Computed values

Crystal, Space group, Case, Functional, Remark, Result, experiment
F4 K2 O1 Se1, "Cmcm, orthorhombic", -, PBE, -, computed minimum vertical band gap 5.221 eV, -
Pb2SSe, Amm2, -, rev-vdW-DF2, -, conduction-band effective mass 0.16 m_e, -
Sn3N4, I-43d, -, rev-vdW-DF2, -, Hill-averaged Poisson ratio 0.287; empirical-model Hv 7.091 GPa, "Sn3N4 (γ, spinel, Fd-3m): Vickers hardness 11 GPa"
Nb2 Pt1 Se8 Sn1, "P3m1, trigonal", -, PBE, -, DOS near EF (about ±0.4 eV) 0.373 states/eV per atom, -
Al2 In1 N3, "Cm, monoclinic", -, PBE, -, d_min(Al–first shell) 1.860 Å; longest Al–X distance (X = first-shell neighbor) 1.985 Å, -
Zn2Al5, C2/m, +3% biaxial strain in the (001) plane, PBE, -, computed Eg 0.00 eV, -
Al2 Ge1 Pt9, "P-3m1, trigonal", -, r2SCAN, -, DOS near EF (about ±0.4 eV) 0.459 states/eV per atom, -
Al4 Ca1 Si4 Sr1, "P2/m, monoclinic", -2% isotropic strain within the (001) plane, revTPSS, doubtful, DOS near EF (about ±0.2 eV) 0.105 states/eV per atom, -
H2 O6 Sb2 Ti1, "P-3m1, trigonal", -, MACE-MPA-0+D3(BJ) (machine-learned potential), without LO-TO splitting, highest optical phonon frequency at Γ 1837 cm^-1, -
CuAu-ordered Ga2SbAs, P-4m2, "+1.6% biaxial strain in the (110) plane, other dimensions held", LDA, without LO-TO splitting, highest optical phonon frequency at Γ 240 cm^-1, -
Ir1 Ni3 Si4, "Pm, monoclinic", -, PBE, -, V/N 12.9 A^3/atom, -
Bi3 Eu1, "P4/mmm, tetragonal", "+1.5% (001) biaxial strain, out-of-plane dimension fixed", r2SCAN, -, DOS near EF (about ±0.4 eV) 0.886 states/eV per atom; maximum spin magnetic moment on a single atom 6.901 μB, -